Within DFT (r2SCAN), Th$_{2}$TiN$_{4}$ (space group Cmce, No. 64) is found to have a hole mass (along a) of 0.16 m_e, a hole mass (along c) of 0.40 m_e and a hole mass (along b) of 17 m_e. C$_{16}$H$_{20}$N$_{4}$O$_{4}$ (space group P-1, No. 2) was studied in r2SCAN+rVV10, where its hole mass (at 17° from [1−10]) equals 2.7 m_e, its hole mass (at 21° from [11−1]) equals 5.0 m_e and its hole mass (at 17° from the normal to the ab plane) equals 14 m_e. Within r2SCAN+U, Li$_{2}$Fe$_{3}$SbO$_{8}$ (space group P6$_{3}$mc, No. 186) is found to have a hole mass (in the ab plane) of 1.6 m_e and a hole mass (along c) of 32 m_e. Within r2SCAN+U, rubidium hexachlorouranate(IV) (space group C2/m, No. 12) is found to have a hole mass (at 17° from a) of 17 m_e and a hole mass (along b) of 21 m_e. C$_{24}$H$_{20}$Br$_{2}$O$_{6}$ (space group P-1, No. 2) was studied in r2SCAN+rVV10, where its hole mass (at 22° from [110]) equals 4.7 m_e and its hole mass (at 10° from [1−10]) equals 11 m_e. Within r2SCAN+rVV10, C$_{18}$H$_{24}$Br$_{4}$I$_{2}$S$_{8}$ (space group C2/m, No. 12) is found to have a hole mass (at 3° from the normal to the ab plane) of 2.8 m_e, a hole mass (along b) of 5.0 m_e and a hole mass (at 3° from a) of 17 m_e. Within r2SCAN+U, TlMn(BO3)2 (space group P-1) is found to have a hole mass (at 20° from [1−11]) of 3.1 m_e, a hole mass (at 10° from [1−1−1]) of 3.8 m_e and a hole mass (at 22° from [11−1]) of 7.1 m_e. Within DFT (r2SCAN), SrMnS2 (space group P21/c) is found to have a hole mass (along b) of 0.87 m_e, a hole mass (at 7° from the normal to the ab plane) of 4.3 m_e and a hole mass (at 7° from a) of 22 m_e. Within DFT (r2SCAN), BaAl$_{2}$Sb$_{2}$O$_{7}$ (space group R32, No. 155) is found to have a hole mass (in the ab plane) of 4.4 m_e and a hole mass (along c) of 1.2 m_e. Within r2SCAN+rVV10, K2NaOI (space group P4/mmm) is found to have a hole mass (in the ab plane) of 1.6 m_e. Within DFT (r2SCAN), α-niobium dioxide (space group I4$_{1}$/a, No. 88) is found to have a hole mass (in the ab plane) of 13 m_e and a hole mass (along c) of 3.2 m_e. LiCuAl$_{2}$S$_{4}$ (space group I-4, No. 82) was studied in DFT (r2SCAN), where its hole mass (in the ab plane) equals 5.0 m_e and its hole mass (along c) equals 8.9 m_e. Sc$_{6}$IrO$_{12}$ (space group R-3, No. 148) was studied in DFT (r2SCAN), where its hole mass (in the ab plane) equals 3.7 m_e and its hole mass (along c) equals 5.1 m_e. Within r2SCAN+rVV10, W$_{3}$MoTe$_{4}$Se$_{4}$ (space group P3m1, No. 156) is found to have a hole mass (in the ab plane) of 0.60 m_e. Within r2SCAN+U, BaYFe$_{2}$O$_{5}$ (space group Pmma, No. 51) is found to have a hole mass (along a) of 3.3 m_e and a hole mass (along c) of 44 m_e. Li4Nb3V3Sb2O16 (space group Cm) was studied in r2SCAN+U, where its hole mass (along b) equals 3.5 m_e and its hole mass (along a) equals 39 m_e.